Simulation summary

With HISS+SOC, we obtain for CaPtGe (space group P63/mmc) a density of states N(E) averaged over approximately EF ± 0.2 eV of 0.407 states/eV per atom.